Compound, Case, Method, Length of the shortest adsorbate-to-surface O-Ta bond [angstrom]
MoO2Cl2 adsorbed on bare TaC(100), "coverage 0.78 per nm², intact", vdW-DF2, 2.01